Relaxed structures from a DFT study of Sc on Si's site at the Si core of the Frank partial of vacancy type in SiC (P63mc)

They can include metastable forms and reference structures, such as a clean host or a free molecule. Learned potentials proposed many of the starting structures, and made any amorphous part.

The defect in the dipole's cell (C360ScSi359, net moment 1 μB), relaxed in r2SCAN:
720
Lattice="15.9459 -19.0004 0.0069 16.0182 19.0004 0.1043 0 0 12.3107" pbc="T T T"
C 15.934 -9.075 0.032
Si 19.471 -8.439 0.047
C 14.194 -6.487 0.047
C 21.253 -8.993 0.05
Si 24.799 -8.036 0.066
C 19.478 -6.551 0.064
Si 15.979 -5.931 0.061
Si 21.231 -5.874 0.07
C 16.027 -4.06 0.09
C 21.241 -4.012 0.084
C 10.709 -3.705 0.063
Si 17.789 -3.44 0.092
Si 12.548 -3.335 0.093
Si 22.974 -3.342 0.095
C 17.865 -1.566 0.118
C 23.078 -1.479 0.126
Si 16.126 -0.935 0.133
Si 21.305 -0.934 0.118
C 28.15 -0.367 0.129
C 21.241 0.903 0.108
Si 19.514 1.551 0.119
C 8.988 2.865 0.117
C 24.685 3.148 0.112
C 14.292 3.41 0.146
C 19.49 3.421 0.111
Si 10.732 3.746 0.146
Si 21.25 3.986 0.101
Si 16.029 4.057 0.129
C 10.688 5.605 0.111
Si 7.116 5.746 0.066
C 16.01 5.93 0.109
Si 12.456 6.375 0.111
Si 17.77 6.571 0.101
C 7.127 7.655 0.066
C 12.467 8.254 0.094
C 17.769 8.462 0.086
Si 10.659 8.683 0.087
Si 15.992 9.077 0.088
C 10.663 10.567 0.071
C 12.69 -1.509 0.168
Si 10.98 -0.868 0.223
C 16.121 0.93 0.156
Si 14.386 1.551 0.184
C 11.043 0.92 0.281
Si 24.309 1.377 0.322
Si 9.223 1.024 0.392
Si 6.355 0.231 1.227
C 8 -3.316 1.409
Si 4.461 -2.305 1.428
C 4.496 -0.357 1.356
C 16.783 -16.755 1.487
C 18.617 -14.201 1.527
C 13.232 -14.038 1.52
Si 15.031 -13.49 1.526
C 15.041 -11.57 1.55
C 9.73 -11.084 1.533
Si 13.285 -10.821 1.544
C 7.945 -8.381 1.509
Si 11.514 -8.144 1.544
C 6.167 -5.672 1.483
Si 7.971 -5.221 1.467
C 2.634 -2.903 1.46
Si 0.801 0.319 1.453
C 6.349 2.286 1.482
Si 2.663 2.876 1.48
Si 20.405 -13.519 1.551
C 20.401 -11.588 1.575
Si 18.606 -10.999 1.564
C 18.597 -9.098 1.581
C 13.265 -8.928 1.559
C 23.926 -8.745 1.604
Si 16.828 -8.459 1.577
Si 22.118 -8.308 1.597
C 16.842 -6.569 1.598
C 22.118 -6.44 1.607
C 11.519 -6.262 1.558
Si 18.607 -5.941 1.605
Si 13.338 -5.831 1.588
Si 23.87 -5.721 1.613
C 18.642 -4.067 1.626
C 13.396 -3.982 1.628
C 23.849 -3.906 1.618
Si 15.179 -3.418 1.634
Si 20.389 -3.41 1.629
Si 9.817 -3.009 1.605
Si 25.499 -2.981 1.609
C 29.133 -2.966 1.611
Si 24.218 -1.119 1.604
C 30.925 -0.313 1.584
C 25.334 0.419 1.557
Si 27.263 0.501 1.59
Si 22.18 1.529 1.601
C 27.372 2.517 1.605
Si 29.192 3.022 1.603
Si 8.037 3.308 1.63
C 22.087 3.378 1.644
Si 23.869 3.84 1.639
C 8.029 5.219 1.617
C 23.929 5.674 1.635
C 18.642 5.93 1.639
Si 25.754 6.022 1.629
Si 9.776 6.097 1.642
Si 15.124 6.536 1.645
Si 20.417 6.505 1.632
C 9.797 7.982 1.627
Si 7.982 8.375 1.606
C 15.123 8.422 1.629
C 20.419 8.389 1.621
Si 23.994 8.731 1.622
Si 13.329 8.941 1.629
Si 18.657 9.076 1.622
C 13.32 10.841 1.614
C 18.644 10.974 1.61
Si 11.511 11.302 1.607
Si 22.203 11.419 1.607
Si 16.861 11.63 1.61
C 11.498 13.222 1.598
C 16.847 13.551 1.597
Si 13.231 14.078 1.605
Si 18.643 14.173 1.588
Si 14.989 16.747 1.587
C 15.274 -1.554 1.672
C 20.471 -1.548 1.658
Si 13.547 -0.915 1.704
Si 18.719 -0.938 1.66
C 13.567 0.927 1.734
C 18.706 0.928 1.675
Si 16.963 1.563 1.687
C 11.678 3.322 1.696
C 16.897 3.438 1.667
Si 13.408 3.99 1.681
Si 18.643 4.055 1.655
C 13.371 5.841 1.652
C 9.95 -1.177 1.791
Si 11.827 1.508 1.794
C 8.765 -0.068 2.041
C 7.285 -0.559 2.611
Si 7.182 -2.508 2.904
Si 3.571 0.305 2.932
C 14.05 -16.694 3.037
Si 15.878 -16.1 3.034
Si 8.848 -7.844 3.047
C 8.833 -5.946 3.024
Si 5.315 -4.945 3.015
C 5.349 -3.002 2.977
C 1.731 -0.326 2.979
C 3.588 2.237 3.01
Si 5.404 2.908 3.031
C 15.915 -14.173 3.061
Si 17.713 -13.557 3.07
Si 12.384 -13.298 3.062
C 17.717 -11.637 3.098
C 12.382 -11.383 3.08
Si 15.942 -10.97 3.092
Si 21.264 -10.887 3.123
Si 10.638 -10.562 3.073
C 15.935 -9.074 3.11
C 21.252 -8.998 3.13
C 10.601 -8.671 3.078
Si 14.178 -8.366 3.103
Si 19.473 -8.437 3.125
Si 24.801 -8.045 3.148
C 14.195 -6.487 3.125
C 19.481 -6.548 3.142
C 24.805 -6.175 3.149
Si 15.98 -5.931 3.139
Si 21.236 -5.869 3.147
Si 10.661 -5.569 3.096
Si 26.527 -5.267 3.148
C 10.709 -3.705 3.14
C 26.499 -3.334 3.146
Si 28.182 -2.344 3.139
C 28.109 -0.277 3.139
Si 29.993 0.349 3.122
Si 24.612 1.238 3.135
Si 26.563 3.324 3.149
C 5.383 4.872 3.083
Si 7.117 5.746 3.144
C 7.127 7.654 3.143
C 10.666 10.563 3.148
C 21.305 10.85 3.148
Si 19.54 11.587 3.146
C 14.156 13.482 3.143
C 19.532 13.506 3.129
Si 15.936 14.182 3.136
C 15.916 16.11 3.124
Si 17.737 16.749 3.104
C 16.028 -4.06 3.167
C 21.255 -4.001 3.16
Si 17.79 -3.439 3.169
Si 12.547 -3.335 3.17
Si 22.996 -3.325 3.153
C 17.866 -1.565 3.195
C 12.689 -1.51 3.245
C 23.168 -1.424 3.154
Si 16.128 -0.936 3.21
Si 21.372 -0.909 3.179
C 16.13 0.93 3.229
C 21.347 0.925 3.202
Si 19.576 1.553 3.205
C 8.988 2.865 3.195
C 24.701 3.083 3.151
C 14.294 3.41 3.222
C 19.496 3.421 3.194
Si 10.732 3.746 3.223
Si 21.25 3.989 3.189
Si 16.032 4.057 3.205
C 26.6 5.249 3.162
C 10.688 5.605 3.188
C 16.01 5.929 3.185
C 21.277 5.852 3.175
Si 23.071 6.345 3.167
Si 12.457 6.374 3.188
Si 17.77 6.57 3.177
C 23.074 8.216 3.162
C 12.469 8.252 3.171
C 17.769 8.462 3.163
Si 10.661 8.681 3.164
Si 21.32 8.961 3.158
Si 15.993 9.076 3.165
C 15.978 10.977 3.152
Si 14.179 11.547 3.152
Si 10.978 -0.868 3.3
Si 14.391 1.551 3.259
C 11.042 0.92 3.358
Si 9.222 1.024 3.47
Si 6.356 0.232 4.305
C 4.498 -0.356 4.435
Si 7.971 -5.221 4.545
C 8 -3.316 4.487
C 2.636 -2.904 4.538
Si 4.462 -2.305 4.506
Si 0.801 0.321 4.531
C 16.787 -16.754 4.568
C 18.618 -14.201 4.606
C 13.236 -14.036 4.598
Si 15.034 -13.488 4.604
Si 20.406 -13.519 4.63
C 15.042 -11.569 4.627
C 9.73 -11.093 4.607
Si 18.607 -10.998 4.643
Si 13.286 -10.822 4.623
C 13.265 -8.929 4.636
C 7.947 -8.379 4.587
Si 11.515 -8.142 4.622
C 11.519 -6.261 4.636
C 6.167 -5.672 4.561
C 25.371 0.422 4.638
C 6.349 2.286 4.561
Si 2.666 2.877 4.559
C 20.401 -11.589 4.654
C 18.598 -9.097 4.658
C 23.925 -8.75 4.683
Si 16.829 -8.458 4.654
Si 22.119 -8.309 4.674
C 16.844 -6.567 4.675
C 22.119 -6.44 4.684
Si 18.61 -5.938 4.682
Si 13.338 -5.83 4.666
Si 23.869 -5.717 4.686
C 18.647 -4.062 4.702
C 13.396 -3.981 4.705
C 23.848 -3.896 4.69
Si 15.179 -3.418 4.71
Si 20.398 -3.402 4.7
Si 9.817 -3.009 4.683
Si 25.503 -2.981 4.688
C 29.123 -2.944 4.679
C 15.271 -1.554 4.746
C 20.497 -1.537 4.715
Si 24.243 -1.105 4.682
Si 18.735 -0.937 4.727
C 30.912 -0.311 4.661
Si 27.26 0.518 4.666
C 18.72 0.928 4.743
C 27.381 2.522 4.686
Si 29.2 3.027 4.686
Si 8.037 3.308 4.708
C 16.896 3.438 4.744
C 22.098 3.356 4.729
Si 23.88 3.802 4.696
Si 18.64 4.055 4.731
C 8.029 5.219 4.695
C 23.934 5.65 4.694
C 13.371 5.841 4.73
C 18.64 5.931 4.716
Si 25.756 6.007 4.703
Si 9.776 6.097 4.72
Si 15.125 6.535 4.722
Si 20.412 6.513 4.708
C 9.798 7.981 4.705
Si 7.982 8.372 4.685
C 15.124 8.421 4.707
C 20.416 8.394 4.698
Si 23.995 8.734 4.698
Si 13.33 8.939 4.707
Si 18.655 9.078 4.699
C 13.321 10.836 4.692
C 18.644 10.975 4.687
Si 11.514 11.297 4.687
Si 22.203 11.419 4.685
Si 16.861 11.63 4.688
C 11.501 13.214 4.681
C 16.848 13.55 4.675
Si 13.228 14.08 4.679
Si 18.643 14.173 4.665
Si 14.986 16.75 4.662
Si 13.545 -0.914 4.78
C 13.567 0.927 4.808
Si 22.225 1.503 4.81
Si 16.97 1.563 4.757
C 11.679 3.322 4.773
Si 13.409 3.99 4.758
C 9.95 -1.178 4.869
Si 11.827 1.508 4.869
C 8.765 -0.068 5.119
C 7.285 -0.559 5.689
Si 7.183 -2.509 5.982
Si 3.571 0.305 6.009
C 14.046 -16.695 6.117
Si 15.876 -16.1 6.115
C 15.914 -14.174 6.139
Si 17.712 -13.558 6.149
Si 12.383 -13.298 6.142
Si 10.638 -10.562 6.148
Si 8.848 -7.844 6.126
C 8.834 -5.946 6.102
Si 5.315 -4.946 6.093
C 5.35 -3.002 6.055
C 1.73 -0.327 6.055
Si 24.51 1.26 6.067
C 3.587 2.237 6.089
Si 5.404 2.908 6.11
C 17.717 -11.638 6.175
C 12.383 -11.382 6.158
Si 15.941 -10.971 6.171
Si 21.264 -10.887 6.201
C 15.935 -9.074 6.187
C 21.252 -8.998 6.208
C 10.601 -8.672 6.154
Si 14.177 -8.366 6.181
Si 19.472 -8.437 6.203
Si 24.801 -8.045 6.224
C 14.195 -6.487 6.202
C 19.48 -6.548 6.219
C 24.805 -6.175 6.223
Si 15.98 -5.931 6.216
Si 21.235 -5.869 6.223
Si 10.661 -5.569 6.174
Si 26.526 -5.268 6.227
C 16.028 -4.06 6.243
C 21.252 -4.001 6.235
C 10.709 -3.705 6.218
Si 17.79 -3.439 6.242
Si 12.547 -3.335 6.248
Si 22.992 -3.323 6.225
C 26.497 -3.335 6.228
Si 28.178 -2.343 6.218
C 23.156 -1.422 6.221
C 28.093 -0.277 6.199
Si 29.985 0.349 6.208
C 24.702 3.093 6.224
Si 26.553 3.323 6.233
C 5.383 4.872 6.161
C 26.601 5.25 6.238
Si 7.117 5.746 6.222
C 21.273 5.858 6.244
Si 23.07 6.343 6.229
C 7.127 7.654 6.222
C 23.074 8.214 6.233
C 12.469 8.252 6.249
C 17.769 8.462 6.241
Si 10.661 8.681 6.243
Si 21.32 8.961 6.235
Si 15.993 9.076 6.243
C 10.666 10.563 6.228
C 21.305 10.85 6.225
C 15.978 10.977 6.229
Si 14.179 11.547 6.227
Si 19.54 11.587 6.223
C 14.155 13.482 6.215
C 19.532 13.506 6.207
Si 15.936 14.182 6.211
C 15.915 16.11 6.197
Si 17.736 16.749 6.181
C 17.864 -1.565 6.259
C 12.689 -1.509 6.322
Si 16.126 -0.935 6.281
Si 21.355 -0.913 6.261
C 16.126 0.93 6.298
C 21.28 0.919 6.321
Si 14.389 1.551 6.332
Si 19.54 1.553 6.295
C 8.988 2.865 6.272
C 14.293 3.41 6.299
C 19.487 3.423 6.271
Si 10.732 3.746 6.301
Si 21.24 3.998 6.256
Si 16.03 4.057 6.282
C 10.688 5.605 6.266
C 16.01 5.929 6.263
Si 12.457 6.374 6.266
Si 17.77 6.571 6.254
Si 10.979 -0.868 6.377
C 11.042 0.92 6.434
Si 9.222 1.025 6.547
Si 6.356 0.231 7.383
C 4.496 -0.357 7.513
C 16.781 -16.756 7.648
C 6.167 -5.672 7.639
Si 7.971 -5.221 7.623
C 8 -3.316 7.565
C 2.634 -2.904 7.616
Si 4.461 -2.305 7.584
Si 0.796 0.319 7.607
C 6.349 2.286 7.639
Si 2.662 2.876 7.638
C 18.617 -14.201 7.684
C 13.229 -14.04 7.677
Si 15.028 -13.492 7.683
Si 20.405 -13.519 7.708
C 15.04 -11.571 7.705
C 20.401 -11.588 7.733
C 9.729 -11.086 7.682
Si 18.606 -10.999 7.721
Si 13.285 -10.822 7.701
C 18.597 -9.098 7.736
C 13.265 -8.929 7.713
Si 16.828 -8.459 7.732
C 7.945 -8.382 7.664
Si 11.514 -8.144 7.699
C 11.519 -6.262 7.713
Si 13.338 -5.831 7.743
C 29.13 -2.965 7.744
C 30.916 -0.314 7.736
C 25.261 0.444 7.715
Si 27.216 0.509 7.738
Si 23.864 3.835 7.748
Si 18.643 14.173 7.743
Si 14.985 16.747 7.736
C 23.926 -8.745 7.762
Si 22.118 -8.308 7.751
C 16.841 -6.569 7.753
C 22.118 -6.44 7.761
Si 18.606 -5.942 7.76
Si 23.868 -5.72 7.759
C 18.638 -4.068 7.778
C 13.396 -3.981 7.782
C 23.846 -3.904 7.759
Si 15.179 -3.418 7.787
Si 20.385 -3.414 7.773
Si 9.818 -3.009 7.761
Si 25.494 -2.977 7.765
C 15.274 -1.553 7.822
C 20.46 -1.554 7.777
Si 24.206 -1.117 7.758
Si 18.709 -0.938 7.798
C 18.679 0.927 7.823
Si 16.946 1.563 7.836
C 27.363 2.515 7.767
Si 29.185 3.019 7.768
Si 8.037 3.307 7.786
C 16.891 3.44 7.822
C 22.074 3.386 7.796
Si 13.408 3.99 7.835
Si 18.637 4.058 7.809
C 8.029 5.219 7.773
C 23.926 5.671 7.759
C 13.371 5.841 7.808
C 18.64 5.932 7.795
Si 25.752 6.019 7.774
Si 9.776 6.097 7.798
Si 15.124 6.536 7.8
Si 20.414 6.509 7.787
C 9.797 7.982 7.783
Si 7.982 8.374 7.764
C 15.123 8.422 7.785
C 20.418 8.391 7.777
Si 23.993 8.73 7.774
Si 13.329 8.941 7.785
Si 18.656 9.077 7.777
C 13.32 10.841 7.77
C 18.644 10.975 7.765
Si 11.511 11.302 7.768
Si 22.203 11.419 7.763
Si 16.861 11.63 7.765
C 11.497 13.222 7.764
C 16.847 13.551 7.752
Si 13.23 14.079 7.752
C 9.95 -1.177 7.947
Si 13.547 -0.914 7.857
C 13.566 0.928 7.883
Si 11.827 1.508 7.946
Si 22.117 1.54 7.892
C 11.678 3.322 7.85
C 8.765 -0.068 8.196
C 7.285 -0.559 8.766
Si 24.276 1.375 9.014
C 5.349 -3.002 9.132
Si 7.182 -2.509 9.059
C 1.726 -0.328 9.133
Si 3.568 0.304 9.087
C 14.022 -16.707 9.198
Si 15.859 -16.108 9.194
C 15.908 -14.178 9.217
Si 17.708 -13.561 9.226
Si 12.377 -13.296 9.22
C 12.382 -11.38 9.236
Si 15.94 -10.972 9.248
Si 10.636 -10.564 9.226
C 10.6 -8.673 9.233
Si 8.848 -7.845 9.203
C 8.833 -5.947 9.18
Si 5.315 -4.946 9.171
C 28.117 -0.365 9.206
C 3.586 2.236 9.166
Si 5.403 2.908 9.187
C 5.382 4.871 9.239
C 17.715 -11.64 9.253
Si 21.264 -10.885 9.28
C 15.934 -9.075 9.265
C 21.253 -8.993 9.287
Si 14.177 -8.366 9.258
Si 19.471 -8.439 9.281
Si 24.799 -8.036 9.305
C 19.477 -6.551 9.298
C 14.194 -6.487 9.28
C 24.801 -6.16 9.305
Si 15.979 -5.931 9.294
Si 21.231 -5.874 9.3
Si 10.661 -5.569 9.252
Si 26.521 -5.252 9.31
C 16.026 -4.06 9.322
C 21.239 -4.013 9.311
C 10.71 -3.705 9.296
Si 17.787 -3.441 9.321
Si 12.548 -3.334 9.325
Si 22.972 -3.34 9.285
C 26.489 -3.307 9.309
Si 28.192 -2.335 9.273
C 17.862 -1.567 9.342
C 23.073 -1.476 9.255
Si 21.297 -0.936 9.314
Si 29.948 0.326 9.279
C 24.679 3.139 9.269
Si 26.529 3.349 9.305
Si 21.243 3.992 9.341
C 26.589 5.271 9.305
C 10.688 5.605 9.344
Si 7.116 5.746 9.3
C 16.009 5.931 9.341
C 21.274 5.851 9.332
Si 23.073 6.335 9.314
Si 12.457 6.375 9.344
Si 17.769 6.572 9.333
C 7.127 7.655 9.299
C 23.076 8.208 9.314
C 12.467 8.254 9.327
C 17.769 8.463 9.319
Si 10.659 8.683 9.32
Si 21.321 8.959 9.314
Si 15.992 9.077 9.321
C 10.663 10.567 9.306
C 21.305 10.849 9.303
C 15.977 10.978 9.307
Si 14.178 11.55 9.306
Si 19.54 11.587 9.301
C 14.154 13.486 9.295
C 19.532 13.506 9.285
Si 15.935 14.183 9.289
C 15.913 16.109 9.276
Si 17.734 16.748 9.258
C 12.691 -1.509 9.4
Si 16.123 -0.935 9.362
C 16.114 0.93 9.38
C 21.212 0.9 9.376
Si 14.382 1.551 9.412
Si 19.493 1.552 9.369
C 8.988 2.865 9.35
C 14.29 3.411 9.377
C 19.485 3.423 9.351
Si 10.732 3.746 9.379
Si 16.027 4.058 9.36
Si 10.98 -0.868 9.455
C 11.044 0.92 9.512
Si 9.223 1.024 9.625
Si 6.356 0.231 10.46
C 8 -3.316 10.643
C 4.496 -0.357 10.59
C 16.779 -16.759 10.722
C 7.945 -8.382 10.742
C 6.167 -5.672 10.716
Si 7.971 -5.221 10.7
C 2.634 -2.904 10.693
Si 4.46 -2.305 10.661
Si 0.788 0.317 10.684
C 6.349 2.286 10.716
Si 2.66 2.874 10.714
C 18.615 -14.203 10.761
C 13.229 -14.036 10.754
Si 15.025 -13.492 10.76
Si 20.404 -13.52 10.785
C 15.041 -11.57 10.782
C 20.4 -11.589 10.809
C 9.726 -11.091 10.763
Si 18.605 -11 10.798
Si 13.286 -10.821 10.777
C 18.596 -9.099 10.814
C 13.265 -8.928 10.791
C 23.926 -8.744 10.838
Si 16.827 -8.46 10.81
Si 22.123 -8.299 10.829
Si 11.514 -8.144 10.777
C 16.84 -6.57 10.83
C 22.127 -6.422 10.839
C 11.519 -6.262 10.791
Si 18.605 -5.942 10.838
Si 13.338 -5.831 10.821
Si 23.88 -5.68 10.841
C 23.859 -3.83 10.844
Si 9.818 -3.009 10.838
Si 25.509 -2.878 10.842
C 29.123 -2.947 10.831
Si 23.924 -1.05 10.844
C 30.901 -0.32 10.812
Sc 26.881 0.393 10.839
C 23.989 0.779 10.836
C 27.299 2.623 10.844
Si 29.142 3.011 10.842
Si 23.88 3.796 10.849
Si 7.982 8.375 10.84
C 13.32 10.841 10.847
C 18.644 10.975 10.843
Si 11.512 11.304 10.842
Si 22.203 11.418 10.84
Si 16.861 11.631 10.843
C 11.499 13.222 10.835
C 16.846 13.551 10.83
Si 13.228 14.088 10.833
Si 18.642 14.173 10.82
Si 14.981 16.746 10.815
C 18.638 -4.069 10.858
C 13.397 -3.981 10.86
Si 15.179 -3.418 10.866
Si 20.386 -3.417 10.856
C 15.274 -1.553 10.904
C 20.465 -1.555 10.872
Si 13.547 -0.914 10.937
Si 18.708 -0.941 10.885
C 18.663 0.924 10.904
Si 22.101 1.461 10.883
Si 16.937 1.563 10.917
Si 8.037 3.307 10.864
C 11.678 3.322 10.929
C 22.101 3.316 10.872
C 16.889 3.439 10.9
Si 13.408 3.991 10.914
Si 18.634 4.059 10.888
C 8.029 5.219 10.851
C 23.926 5.644 10.853
C 13.371 5.842 10.886
C 18.639 5.933 10.873
Si 25.751 6.012 10.857
Si 9.776 6.098 10.876
Si 15.124 6.537 10.879
Si 20.413 6.512 10.865
C 9.797 7.983 10.861
C 15.123 8.422 10.863
C 20.418 8.393 10.855
Si 23.994 8.729 10.854
Si 13.329 8.942 10.862
Si 18.655 9.078 10.855
C 9.951 -1.177 11.024
C 13.567 0.928 10.966
Si 11.827 1.508 11.026
C 8.766 -0.068 11.274
C 7.285 -0.559 11.844
Si 7.182 -2.509 12.137
Si 5.315 -4.946 12.248
C 5.349 -3.002 12.21
C 1.726 -0.328 12.209
Si 3.568 0.304 12.163
C 3.587 2.236 12.243
C 14.027 -16.706 12.266
Si 15.862 -16.107 12.265
C 15.909 -14.177 12.293
Si 17.709 -13.56 12.303
Si 12.379 -13.294 12.295
C 17.715 -11.639 12.331
C 12.383 -11.378 12.313
Si 15.941 -10.971 12.325
Si 10.637 -10.564 12.304
C 10.6 -8.673 12.31
Si 14.177 -8.366 12.336
Si 8.848 -7.845 12.281
C 8.833 -5.946 12.257
Si 10.661 -5.569 12.329
Si 5.403 2.908 12.264
C 5.382 4.871 12.316
Si 17.734 16.748 12.336
Si 21.264 -10.885 12.355
C 24.802 -6.159 12.376
Si 26.523 -5.252 12.375
C 26.492 -3.305 12.373
Si 28.201 -2.336 12.392
Si 29.964 0.325 12.359
Si 26.536 3.355 12.386
C 26.592 5.274 12.407
C 21.277 5.847 12.398
Si 23.074 6.335 12.395
C 23.076 8.208 12.393
Si 21.322 8.959 12.391
C 21.305 10.848 12.381
C 15.977 10.978 12.385
Si 14.178 11.55 12.383
Si 19.54 11.587 12.379
C 14.154 13.487 12.373
C 19.532 13.506 12.362
Si 15.935 14.183 12.367
C 15.914 16.11 12.355
